Computed values

PBEsol+D3(BJ) gives the (110) KCuH2 surface [C2/m, no. 12] (12.5 Å slab) an electron affinity χ of 1.70 eV.

r²SCAN+D3(BJ) gives a freestanding sheet of ordered HfS1.5Se0.5 [P-3m1, no. 164] (2L) an electron affinity χ of 5.19 eV.